Simulation summary

* W(110) (clean surface), (cyclopentadienyl)tris(dimethylamido)hafnium adsorbed on a full inhibitor layer of benzotriazole (bound by benzotriazole → C6H5N3*; 2.0 per nm²), supercell area of 1.48 nm²: transition-state theory on optB88-vdW//r2SCAN+rVV10 (remark: not checked against measurements; the adsorbed precursor has a lower state, perhaps behind a barrier; with estimated vibrations) Ea(molecular desorption, 250 °C) in the Arrhenius rate law 1.22 eV, base-10 logarithm of the rate constant for desorption of the intact molecule in s⁻¹ at 150 °C 4.5, base-10 logarithm of the rate constant for desorption of the intact molecule in s⁻¹ at 250 °C 7.3, base-10 logarithm of the rate constant for desorption of the intact molecule in s⁻¹ at 350 °C 9.2
* Cu(111) (clean surface), MoO2Cl2 adsorbed, supercell area of 0.88 nm²: transition-state theory on r2SCAN+rVV10 Ea(molecular desorption, 250 °C) in the Arrhenius rate law 1.35 eV, log10(ν_des / s⁻¹) for desorption of the intact molecule at 250 °C 16.7, base-10 logarithm of the rate constant for desorption of the intact molecule in s⁻¹ at 150 °C 0.6, base-10 logarithm of the rate constant for desorption of the intact molecule in s⁻¹ at 250 °C 3.7, base-10 logarithm of the rate constant for desorption of the intact molecule in s⁻¹ at 350 °C 5.8, base-10 logarithm of the rate constant for desorption of the intact molecule in s⁻¹ at 450 °C 7.2
* amorphous HfO2 surface with an OH density of 6.7 nm⁻², tris(dimethylamino)(methyl)silane adsorbed, supercell area of 1.19 nm²: transition-state theory on HSE06-D3(BJ)//r2SCAN+rVV10 (remark: not checked against measurements; one patch of a glass that a learned potential made) Ea(molecular desorption, 250 °C) in the Arrhenius rate law 1.23 eV, base-10 logarithm of the rate constant for desorption of the intact molecule in s⁻¹ at 150 °C 5.1, base-10 logarithm of the rate constant for desorption of the intact molecule in s⁻¹ at 250 °C 7.9, base-10 logarithm of the rate constant for desorption of the intact molecule in s⁻¹ at 350 °C 9.8, base-10 logarithm of the rate constant for desorption of the intact molecule in s⁻¹ at 450 °C 11.2
* amorphous Si3N4 with 4.3 NH2 and 4.3 NH per nm², RuO4 adsorbed on a full inhibitor layer of methanesulfonic acid (bound by MeSO3H + NH2* → CH3SO3* + NH3; 3.4 per nm²), 1.16 nm² cell: transition-state theory on r2SCAN+rVV10 (remark: not checked against measurements; one patch of a glass that a learned potential made; the slab has a lower form; with estimated vibrations) Ea(molecular desorption, 250 °C) in the Arrhenius rate law 0.52 eV, log10(ν_des / s⁻¹) for desorption of the intact molecule at 250 °C 15.4, base-10 logarithm of the rate constant for desorption of the intact molecule in s⁻¹ at 150 °C 9.2, base-10 logarithm of the rate constant for desorption of the intact molecule in s⁻¹ at 250 °C 10.4, base-10 logarithm of the rate constant for desorption of the intact molecule in s⁻¹ at 350 °C 11.2
* Ru(0001) (clean surface), bis(cyclopentadienyl)ruthenium adsorbed on a full inhibitor layer of butanethiol (bound by BuSH → C4H9S* + ½ H2; 5.7 per nm²), supercell area of 1.57 nm²: transition-state theory on r2SCAN+rVV10 (remark: not checked against measurements; with estimated vibrations) Ea(molecular desorption, 250 °C) in the Arrhenius rate law 0.40 eV, log10(ν_des / s⁻¹) for desorption of the intact molecule at 250 °C 16.3, base-10 logarithm of the rate constant for desorption of the intact molecule in s⁻¹ at 150 °C 11.5, base-10 logarithm of the rate constant for desorption of the intact molecule in s⁻¹ at 250 °C 12.4, base-10 logarithm of the rate constant for desorption of the intact molecule in s⁻¹ at 350 °C 13.0
* Cu native-oxide surrogate, Cu2O(100) with 5.6 bridging OH per square nanometer, bis(cyclopentadienyl)ruthenium adsorbed, supercell area of 1.43 nm²: transition-state theory on optB88-vdW//r2SCAN+rVV10 (remark: not checked against measurements) Ea(molecular desorption, 250 °C) in the Arrhenius rate law 0.76 eV, base-10 logarithm of the rate constant for desorption of the intact molecule in s⁻¹ at 150 °C 7.3, base-10 logarithm of the rate constant for desorption of the intact molecule in s⁻¹ at 250 °C 9.0, base-10 logarithm of the rate constant for desorption of the intact molecule in s⁻¹ at 350 °C 10.2, base-10 logarithm of the rate constant for desorption of the intact molecule in s⁻¹ at 450 °C 11.0
* amorphous TiO2 surface with an OH density of 4.1 nm⁻², H2O adsorbed on a full inhibitor layer of trimethoxy(propyl)silane (bound by Si(nPr)(OMe)3 + H* → SiC5H13O2* + CH4O; 2.0 per nm²), supercell area of 1.46 nm²: transition-state theory on optB88-vdW//r2SCAN+rVV10 (remark: r2SCAN+rVV10 missed its lab check on layers' densities and losses; one patch of a glass that a learned potential made; the reference surface relaxed to a lower form) Ea(molecular desorption, 250 °C) in the Arrhenius rate law 0.72 eV, base-10 logarithm of the rate constant for desorption of the intact molecule in s⁻¹ at 150 °C 7.5, base-10 logarithm of the rate constant for desorption of the intact molecule in s⁻¹ at 250 °C 9.2, base-10 logarithm of the rate constant for desorption of the intact molecule in s⁻¹ at 350 °C 10.3, base-10 logarithm of the rate constant for desorption of the intact molecule in s⁻¹ at 450 °C 11.1
* amorphous SiO2 surface with an OH density of 4.1 nm⁻², tricarbonyl(trimethylenemethane)ruthenium adsorbed on a full inhibitor layer of CF3COOH (bound by CF3COOH + OH* → C2O2F3* + H2O; 3.4 per nm²), supercell area of 1.45 nm²: transition-state theory on r2SCAN+rVV10 (remark: not checked against measurements; one patch of a glass that a learned potential made; the slab has a lower form; with estimated vibrations) Ea(molecular desorption, 250 °C) in the Arrhenius rate law 0.53 eV, log10(ν_des / s⁻¹) for desorption of the intact molecule at 250 °C 17.6, base-10 logarithm of the rate constant for desorption of the intact molecule in s⁻¹ at 150 °C 11.3, base-10 logarithm of the rate constant for desorption of the intact molecule in s⁻¹ at 250 °C 12.5
* pristine (100) surface of TiN, (cyclopentadienyl)tris(dimethylamido)hafnium adsorbed, supercell area of 1.16 nm²: transition-state theory on r2SCAN+rVV10 (remark: not checked against measurements; crowded by its periodic images) Ea(molecular desorption, 250 °C) in the Arrhenius rate law 2.00 eV, log10(ν_des / s⁻¹) for desorption of the intact molecule at 250 °C 23.2, base-10 logarithm of the rate constant for desorption of the intact molecule in s⁻¹ at 150 °C -0.7, base-10 logarithm of the rate constant for desorption of the intact molecule in s⁻¹ at 250 °C 3.9, base-10 logarithm of the rate constant for desorption of the intact molecule in s⁻¹ at 350 °C 7.0, base-10 logarithm of the rate constant for desorption of the intact molecule in s⁻¹ at 450 °C 9.2
* amorphous Al2O3 with 7.2 OH per nm², dicarbonyl(methylcyclopentadienyl)(nitrosyl)molybdenum adsorbed on a full inhibitor layer of acetic acid (bound by AcOH + OH* → C2H3O2* + H2O; 5.4 per nm²), 1.11 nm² cell: transition-state theory on optB88-vdW//r2SCAN+rVV10 (remark: not checked against measurements; one patch of a glass that a learned potential made; the reference layer relaxed to a lower form; the slab has a lower form; with estimated vibrations) Ea(molecular desorption, 250 °C) in the Arrhenius rate law 0.72 eV, base-10 logarithm of the rate constant for desorption of the intact molecule in s⁻¹ at 150 °C 9.3, base-10 logarithm of the rate constant for desorption of the intact molecule in s⁻¹ at 250 °C 11.0, base-10 logarithm of the rate constant for desorption of the intact molecule in s⁻¹ at 350 °C 12.1
* Mo(110) (clean surface), bis(acetylacetonato)dioxomolybdenum adsorbed on a full inhibitor layer of acetic acid (bound by AcOH → C2H3O* + O* + ½ H2; 3.9 per nm²), less one molecule per cell,, supercell area of 1.54 nm²: transition-state theory on optB88-vdW//r2SCAN+rVV10 (remark: not checked against measurements; with estimated vibrations) Ea(molecular desorption, 250 °C) in the Arrhenius rate law 3.31 eV, base-10 logarithm of the rate constant for desorption of the intact molecule in s⁻¹ at 150 °C -17.3, base-10 logarithm of the rate constant for desorption of the intact molecule in s⁻¹ at 250 °C -9.7, base-10 logarithm of the rate constant for desorption of the intact molecule in s⁻¹ at 350 °C -4.6
* OH-covered wurtzite CoO(0001) (5.7 bridging OH/nm²) as a model for the native oxide on Co, H2O adsorbed on a full inhibitor layer of aniline (bound by aniline + OH* → C6H6N* + H2O; 3.6 per nm²), supercell area of 1.40 nm²: transition-state theory on optB88-vdW//r2SCAN+rVV10 (remark: r2SCAN+rVV10 missed its lab check on layers' densities and losses; includes a rearrangement of the surface; this method nearly closes the oxide's gap) Ea(molecular desorption, 250 °C) in the Arrhenius rate law 0.72 eV, base-10 logarithm of the rate constant for desorption of the intact molecule in s⁻¹ at 150 °C 8.4, base-10 logarithm of the rate constant for desorption of the intact molecule in s⁻¹ at 250 °C 10.1, base-10 logarithm of the rate constant for desorption of the intact molecule in s⁻¹ at 350 °C 11.2, base-10 logarithm of the rate constant for desorption of the intact molecule in s⁻¹ at 450 °C 12.0
* bare NiSi(010), in the setting Pnma, whose b is the shortest axis, MoCl5 adsorbed on a full inhibitor layer of aniline (bound by aniline → C6H6N* + H*; 2.7 per nm²), 1.13 nm² cell: transition-state theory on rev-vdW-DF2//r2SCAN+rVV10 (remark: not checked against measurements; the slab has a lower form; with estimated vibrations) Ea(molecular desorption, 400 °C) in the Arrhenius rate law 1.90 eV, base-10 logarithm of the rate constant for desorption of the intact molecule in s⁻¹ at 250 °C -0.8, base-10 logarithm of the rate constant for desorption of the intact molecule in s⁻¹ at 400 °C 3.3, base-10 logarithm of the rate constant for desorption of the intact molecule in s⁻¹ at 550 °C 5.9